Computed values

Q: What does rev-vdW-DF2 give for the reaction Rh(CH2CHCH2)3* + O* → Rh(CH2CHCH2)2(CH2CHCH)* + OH* on Rh(111) (remark: this method puts whole depositions too far uphill)?
A: The reaction energy for separately adsorbed reactants and products is -2.07 eV.

Task: estimate the ωB97M-V//r2SCAN+rVV10 with a CCSD(T) cluster correction result for the ligand transfer F* + Al(CH3)3 → CH3* + AlF(CH3)2, which hands CH3 to a top Si atom (originally bonded to 3 O and 1 F) on amorphous SiO2 with 4.1×10¹⁴ F atoms/cm² (lateral cell area of 1.45 nm²) (remark: r2SCAN+rVV10 missed its lab check on barriers; one patch of a glass that a learned potential made).
Answer: reaction barrier with respect to the adsorbed reactant 0.99 eV, energy of the TS referenced to the separated reactants 0.37 eV, activation energy of the reverse reaction, measured from the adsorbed products 1.72 eV and overall activation energy with desorption included, taken as the largest climb from any state to a later one 0.99 eV